Formula & Symmetry & Functional & Result & observed \\
\hline
Ga$_{2}$O$_{3}$ (gallium oxide) & No. 60 & HSE & theoretical E$_{g}$ 4.30 eV & Ga2O3 (β, C2/m): band gap = 4.8 eV (298 K) \\
Tl$_{3}$ScF$_{6}$ & No. 148 & r²SCAN & net magnetization 0.00 μ_B/atom & - \\
BeS2 & I-42d & time-dependent LDA & position of the main maximum of −Im(1/ε) in TD-DFT 20.5 eV & - \\
CsRbPb$_{2}$Br$_{6}$ & No. 121 & r2SCAN+rVV10 & DOS effective mass of electrons m$_{de}$ 0.57 m0; minimum directional electron effective mass 0.10 m0; largest principal value of the conduction-band effective mass tensor 1.36 m0; splitting between the lowest and next conduction bands at the conduction band minimum 0.40 eV; hole DOS mass 0.27 m0; minimum eigenvalue of the hole effective-mass tensor 0.22 m0 & - \\
Ba2P7Br & P21/m & r2SCAN+rVV10 & worst-direction phonon thermal conductivity k$_{ph}$ at 300 K (Boltzmann transport, r2SCAN) 1.10 W/m-K; relative coherence contribution to the lattice thermal conductivity at 300 K (dispersion-corrected r2SCAN) 8 %; mean fractional phonon linewidth ⟨Γ/ω⟩ at T = 300 K from vdW-corrected r²SCAN 1.8 %; κ$_{ph}$ anisotropy ratio (max/min, 300 K, r2SCAN-BTE) 1.19; thermal-conductivity-weighted median phonon mean free path at 300 K from r2SCAN BTE calculations 17.8 nm; isotopically pure average lattice thermal conductivity at 300 K (r2SCAN, BTE) 1.18 W/m-K & - \\
MgBeAs4 & F222 & HSE & net magnetization 0.00 μ_B/atom & - \\
K$_{2}$Te$_{3}$ (potassium tritelluride) & No. 62 & G0W0 from r2SCAN (with r2SCAN's spin-orbit coupling added) & theoretical lowest direct energy gap at the G0W0 level including spin–orbit interaction 2.08 eV & - \\
Pd2SnTe6 & P-3m1 & r2SCAN, for the best-conducting or the mean polarisation & ħω_p of the lowest plasmon (most conductive polarisation or polarisation average) 17.55 eV & - \\
RbS3Ta & P63mc, hexagonal & r2SCAN+rVV10 & highest hole effective mass in any crystal direction 1.35 m0; energy separation to the next band at the valence band maximum 0.66 eV; closest approach in energy of the next band to the lowest conduction band in the vicinity of the CBM 1.47 eV; min[E$_{VB1}$(k) − E$_{VB2}$(k)] for the top two valence bands near the VBM 0.51 eV & - \\
SrRuCdH$_{6}$ & No. 216 & HSE & theoretical smallest direct gap 3.95 eV & - \\
RbSnF3 & R3m & r²SCAN & ΔH$_{f}$ -2.64 eV per atom & - \\
RbAs$_{4}$O$_{6}$Br & No. 216 & HSE & theoretical E$_{g}$ 2.75 eV & - \\